First-principles data

| compound | symmetry | system | functional | result |
|---|---|---|---|---|
| monoclinic KCNSe(010) surface | P2$_1$/c, No. 14 | 11.2 Å slab | HSE06 | mean distance to the closest neighbouring atom 1.741 Å; slab thickness d between the centres of the outermost atoms 10.95 Å; smallest interatomic separation 1.165 Å |
| Rh$_2$CoAl | - | (11$\bar{2}$0) slab, thickness ~8 Å, Ga replacing the outermost Al atoms | PBEsol | mean distance to the closest neighbouring atom 2.425 Å; z$_{max}$ − z$_{min}$ of the atomic positions 7.194 Å; distance from a substituted site to the nearest host atom in the film 2.434 Å |